Calculations on Ti4InSnC2 in P-6m2, no. 187 with HSEsol yield a calculated band gap of 0.00 eV. Calculations on wurtzite InN (shear strain of +3% between the [11-20] and [1-100] directions) with HSE06 yield a calculated band gap of 0.67 eV. When unstrained InN (P63mc) is measured, the band gap is 0.7 eV (300 K, direct).